We ran PET-OMat-S (machine-learned potential) on cubic TiRuRhAl (space group F4̄3m) and found that its shear modulus (Hill average) is 108.8 GPa, its Young's modulus (Hill average) is 276.6 GPa, its elastic constant C11 is 356.9 GPa, its elastic constant C12 is 123.9 GPa, its elastic constant C44 is 103.9 GPa and its Poisson's ratio (Hill average) is 0.271.

We ran MACE-MPA-0 (machine-learned potential) on monoclinic CoNi₂Cu₅ (space group C2/m) and found that its shear modulus (Hill average) is 62.65 GPa, its Young's modulus (Hill average) is 164.8 GPa, its Poisson's ratio (Hill average) is 0.315, its longitudinal speed of sound in a polycrystal is 5.125 km/s, its transverse speed of sound in a polycrystal is 2.661 km/s and its elastic Debye temperature is 391.8 K.

When monoclinic BaCdGeS₄ (space group P2₁/m) is calculated with PET-OMAD-S (machine-learned potential), the shear modulus (Hill average) is 14.26 GPa, the Young's modulus (Hill average) is 37.04 GPa, the Poisson's ratio (Hill average) is 0.299, the longitudinal speed of sound in a polycrystal is 3.371 km/s, the transverse speed of sound in a polycrystal is 1.806 km/s and the elastic Debye temperature is 206.9 K.

We ran PET-OMat-S (machine-learned potential) on WCo3Si4 (space group R3) and found that its shear modulus (Hill average) is 82.93 GPa, its Young's modulus (Hill average) is 217.0 GPa, its elastic constant C11 is 292.1 GPa, its elastic constant C12 is 122.0 GPa, its elastic constant C13 is 141.7 GPa and its elastic constant C33 is 303.4 GPa.